r2SCAN+D3(BJ)-ATM+SOC gives orthorhombic AuPdSn2Sr (space group No. 67) a DOS within ~0.4 eV of EF of 0.402 states/eV per atom.